First-principles data

When a neutral H-site vacancy (site 3 of 5) in F4 H5 In1 N1 O1 (space group P-1) (24-atom cell) is calculated with GW (G₀W₀@r2SCAN), the calculated HOMO-LUMO gap is 5.497 eV.
When Sb on the Se site in Hg4 Se1 Te3 (space group P-4m2) (1 in 4) is calculated with DFT (PBEsol), the calculated HOMO-LUMO gap is 0.000 eV.
We ran DFT (PBEsol) on Hg on the Al site in silver aluminum tin selenide (AgAlSnSe4) (space group Imma) (1 in 4) and found that its calculated HOMO-LUMO gap is 0.000 eV.
We ran DFT (PBEsol) on a neutral As-site vacancy in rubidium sodium arsenide (RbNa5As2) (space group Immm) (32-atom cell) (remark: doubtful: the moment doesn't fit the electron count, so bands are partly filled on this k-mesh) and found that its calculated HOMO-LUMO gap is 0.000 eV.
We ran r2SCAN+rVV10 on a neutral P-on-In antisite (next to 3 As and 1 P) in In4Ga2PAs5 (space group C2) (36-atom cell) and found that its calculated HOMO-LUMO gap is 0.000 eV.
We ran hybrid DFT (HSE06) on Sb substituting for Fe in BaLa2FeS5 (space group I4/mcm) (1 in 4) and found that its calculated HOMO-LUMO gap is 0.862 eV, its net μ_spin per cell is 11 μB and its maximum local spin moment is 3.464 μB.
When P on the S site (site 2 of 2) in S2 Se4 Zr3 (space group P3m1) (25% P) is calculated with r2SCAN+D3(BJ), the calculated HOMO-LUMO gap is 0.000 eV.
We ran hybrid DFT (HSE06) on Zn on the Li site in Li1 S1 Se1 Tl1 (space group I212121) (25% Zn) and found that its calculated HOMO-LUMO gap is 0.000 eV.